Task: estimate the PBEsol+SOC result for Co4Al3Si in Im-3m.
Answer: net spin moment 0.17 μB per atom

Q: What does PBEsol give for TiNbMoN3 in Cm?
A: The mean atomic volume is 10.0 A^3/atom.

Q: What does r2SCAN give for BeZnSn2N4 in I-4?
A: The conduction-band effective mass is 0.13 mₑ.

Q: What does r2SCAN give for ScZrRhCu in F-43m (+0.75% biaxial strain in the (001) plane) (remark: without LO-TO splitting)?
A: The highest Γ-point phonon frequency is 236 cm^-1.

Task: estimate the PBEsol result for Mo2Sn3Pb in Fmm2 (remark: without LO-TO splitting).
Answer: highest Γ-point phonon frequency 213 cm^-1

Q: What does HSE12 give for Hf2AlO in P6_3/mmc?
A: The mean density of states in a window of roughly ±0.2 eV centred on E_F is 0.333 states/eV per atom.

Q: What does MACE-MPA-0 (machine-learned potential) give for SrLaAsS in R3m?
A: The mean atomic volume is 29.0 A^3/atom.

Q: What does mBEEF give for CaAg2Te2 in P-3m1?
A: The computed minimum direct band gap is 1.500 eV.

Q: What does LDA give for NaSe in P6_3/mmc?
A: The mean atomic volume is 23.3 A^3/atom.

Q: What does PBEsol+DMFT give for Y2RhGe in Amm2 (on the lattice of Y2AuGe)?
A: The max. long-lived d moment (PM state) is 0.051 μ_B, the largest instantaneous d-shell magnetic moment is 1.191 μ_B and the mass enhancement m*/m is 1.032.

Q: What does PBEsol give for ScBN2 in R3m (remark: without LO-TO splitting)?
A: The highest Γ-point phonon frequency is 1098 cm^-1.

Q: What does SevenNet-l3i5+D3(BJ) (machine-learned potential) give for CdGa2SnO6 in P-3m1?
A: The softest optical mode frequency at q = 0 (negative if unstable) is 53.40 cm^-1.

Task: estimate the r2SCAN+D3(BJ) result for BaMgAu2Zn2 in P-3m1 (in the BaMgAu2Al2 lattice).
Answer: mean density of states in a window of roughly ±0.2 eV centred on E_F 0.516 states/eV per atom

Task: estimate the PBEsol result for Ca2ZrSnN4 in P2/m.
Answer: mean atomic volume 13.0 A^3/atom

Task: estimate the LDA result for Ga3B4P7 in I-4m2 (under 3 GPa).
Answer: computed electronic band gap 0.18 eV

Q: What does HSE06 give for TaW3Ni2 in Fmm2?
A: The softest optical mode frequency at q = 0 (negative if unstable) is 44.30 cm^-1.

Task: estimate the r2SCAN result for Zr2W3N5 in P-6m2.
Answer: e-ph resistivity at room temperature (I ∥ ab) 41.33 uOhm cm, ρ_c (phonon-limited, 300 K) 157.1 uOhm cm, dimensionless electron–phonon coupling λ_el-ph 0.425 and electron MFP at room temperature 5.377 nm

Task: estimate the PBEsol result for cubic WO3 ([001]–[110] shear strain: +2.25%).
Answer: energy relative to the unstrained structure 1.486 meV per atom and shearing stress 1.547 GPa

Task: estimate the r2SCAN result for Pt4Si in I4/m.
Answer: formation energy per atom -0.23 eV atom⁻¹

Q: What does LDA give for Y2CS in R3m (remark: doubtful: it includes the strain energy of another functional's geometry)?
A: The formation energy per atom is -1.33 eV atom⁻¹.

Q: What does HISS give for Ta2SiC in Immm?
A: The mean atomic volume is 14.4 A^3/atom.

Task: estimate the v2-sregTM result for ZrSi2CGe2 in Imm2 (-1.5% biaxial strain parallel to (100)).
Answer: mean density of states in a window of roughly ±0.2 eV centred on E_F 0.314 states/eV per atom

Q: What does PET-OMat-S (machine-learned potential) give for ordered Cd0.2Zn0.8Se0.4Te0.6 in R3m (uniaxially strained by -1% along [1-100])?
A: The mean atomic volume is 28.3 A^3/atom.

Task: estimate the optB86b-vdW result for HfPt2Se5Te in Cm.
Answer: harmonic mean of the directional hole effective masses 0.696 mₑ